{"formula": "PaBO4", "sg": "I41/amd, #141", "xc": "r²SCAN with independent particles and HSE06's gap, at 589 nm", "real refractive index (589 nm)": 2.19}
{"formula": "VBO4", "sg": "I41/amd, #141", "xc": "r²SCAN with independent particles and HSE06's gap, at 589 nm", "real refractive index (589 nm)": 3.16}
{"formula": "ZrTh3O8", "sg": "I-42m, #121", "xc": "r²SCAN with independent particles and HSE06's gap, at 589 nm", "real refractive index (589 nm)": 2.09}
{"formula": "KLi2As", "sg": "Pmmn", "case": "gap: HSE06, wavelength: 589, thickness: 500", "xc": "PBE with independent particles and HSE06's gap, at 589 nm", "real refractive index (589 nm)": 2.91, "double refraction for 589 nm light": 0.337}